Computed values

DFT (r2SCAN) predicts that the neutral Vac_{N} defect (site 1 of 6) in monoclinic AlB5N6 (space group Cm) (36-atom supercell, referenced to the pure elements) (remark: doubtful: it includes the strain energy of another functional's geometry) has a defect formation energy of 7.12 eV. PBE+D3(BJ) predicts that a neutral Li interstitial in ZnI2O6 (space group P3) (27-atom cell, from the pure elements) has a defect formation energy of -1.76 eV. PET-MAD-S 1.6+D3(BJ) (machine-learned potential) gives monoclinic MgZnCl4 (space group C2/m) a lowest zone-center optical phonon frequency (negative if imaginary) of 92.57 cm-1. PET-OMat-S (machine-learned potential) gives tetragonal Co2NiCu2Al5 (space group P4mm) an elastic stiffness coefficient c44 of 112.5 GPa and a Poisson's ratio from the Hill-averaged bulk and shear moduli of 0.296. DFT (LDA) predicts that the (110) surface of Fe2CoNi (space group Pmmm) (8.1 Å film) has a net magnetic moment μ of 1.85 Bohr magnetons per atom. PBE+D3(BJ) predicts that a 2D form of rhombohedral Al2SeS (space group R3m) (1 layer thick) has an electron affinity χ of 4.00 eV. rev-vdW-DF2 gives a 2D form of rhombohedral GeSb2Se4 (space group R3m) (2 ML) (remark: doubtful) a work function Φ of 4.66 eV. PET-MAD-S 1.6+D3(BJ) (machine-learned potential) gives the (11-20) surface plane of wurtzite BeSe (thickness t = 14.6 Å) a surface energy σ of 0.66 J m-2. DFT-PBE gives Co3Pt2Al (space group P2/m) an a-axis lattice constant of 5.852 angstrom, a lattice parameter b of 3.767 angstrom, a cell parameter along the c axis of 7.432 angstrom and a β (conventional cell) of 107.1 deg. MACE-MPA-0 (machine-learned potential) gives orthorhombic ScInO3 (space group Pna2_1) a Hill shear modulus of 73.92 GPa, an E_Hill of 192.6 GPa, a highest Gamma-point phonon wavenumber of the calculated cell of 598.7 cm-1, an E_mix (ref. In2O3 and Sc2O3, both Pbcn) of 17.84 meV per atom, a Poisson's ratio from the Hill-averaged bulk and shear moduli of 0.303 and a polycrystalline longitudinal sound velocity of 6.797 km s⁻¹. DFT-PBEsol gives Sb substituting for Mg (site 3 of 3) in Mg6ZnO7 (space group C2/m) (1 in 18) a total magnetization of the cell of 0.999 μB and a maximum site-projected spin moment of 0.157 μB. PBE+D3(BJ) predicts that the P_{Se} defect (site 1 of 4) in trigonal WSSe (space group P3m1) (1-in-12 replacement) has an a-axis lattice constant of 3.217 angstrom, a cell parameter along the c axis of 24.63 angstrom, an average distance from the dopant site to its 3 nearest neighbors of 2.428 angstrom and a relative change in volume per atom of -1.109 %.